## Mg2CdZnS4 [I-42m]
DFT (PBE) results
hole effective mass (harmonic mean over directions): 0.508 m_e
Voigt–Reuss–Hill shear modulus: 21.60 GPa
Hill Young's modulus E_H: 57.69 GPa
elastic stiffness coefficient c11: 76.26 GPa
elastic stiffness coefficient c12: 50.63 GPa

## CsGeI2Br [Pmmm, No. 47], +2% biaxial strain in the (001) plane, other dimensions held
DFT (PBE) results
lowest zone-center optical phonon frequency (negative if imaginary): -131.9 cm⁻¹

## ordered W0.5Mo0.5S2 [P-6m2, No. 187], at 1 GPa
PBE+D3(BJ) results
lowest zone-center optical phonon frequency (negative if imaginary): 36.88 cm⁻¹

## Sm2CoNiIn [Pbam]
DFT (PBE) results
a: 7.340 Å
lattice parameter b: 14.91 Å
unit-cell parameter c: 3.868 Å

## Na2VNbO6 [Fm-3m, No. 225]
DFT (PBEsol) results
remark: without LO-TO splitting
top zone-centre optical mode: 917 cm⁻¹

## YW2VO8 [P2/c, No. 13]
PBE+U results
magnetic moment: 0.33 μ_B/atom

## ordered MgSi0.5Ge0.5O3 [Cm, No. 8]
MACE-MPA-0+D3(BJ) (machine-learned potential) results
formation energy from the elements: -2.55 eV/atom

## ordered In0.75Al0.25P [R3m, No. 160]
DFT (PBEsol) results
electron effective mass: 0.08 m_e

## ordered Ge0.5Si0.5O2 [P2_1, No. 4], -0.8% biaxial strain in the (001) plane
DFT (PBEsol) results
average volume per atom: 14.5 Å^3/atom

## ScNi6AsP3 [P-6m2, No. 187], +1.2% uniaxial strain along [0001]
PET-OMAD-S (machine-learned potential) results
average volume per atom: 12.1 Å^3/atom

## Mn6IrNi [P-6m2, No. 187], on the lattice of Mn6IrPt
r2SCAN meta-GGA results
computed E_g: 0.00 eV

## ordered Sn0.4Si0.6 [Cm, No. 8], +1% biaxial strain in the (001) plane
r2SCAN meta-GGA results
a: 13.86 Å
lattice parameter b: 4.183 Å
unit-cell parameter c: 10.22 Å
ρ: 4.149 g/cm^3
average nearest-neighbor distance ⟨d_NN⟩: 2.494 Å
shortest Si nearest-neighbour distance: 2.389 Å

## Ti2MnIr [P4/mmm, No. 123]
DFT (PBE) results
ρ: 10.13 g/cm^3
average nearest-neighbor distance ⟨d_NN⟩: 2.605 Å
a: 3.030 Å
unit-cell parameter c: 6.118 Å
mean distance between the iridium site and the 8 closest atoms: 2.691 Å

## ordered In0.125Al0.875N [Cm, No. 8]
DFT-LDA results
computed E_g: 3.27 eV

## ordered Mg0.25Cd0.5Zn0.25O [Pm, No. 6]
PBE+D4 results
remark: doubtful: it includes the strain energy of another functional's geometry
formation energy from the elements: -1.55 eV/atom

## RuNiAl2 [P4/mmm, No. 123]
r2SCAN meta-GGA results
density of states N(E) averaged over approximately E_F ± 0.2 eV: 0.331 states/eV per atom
⟨v_F⟩: 5.520 10⁵ m/s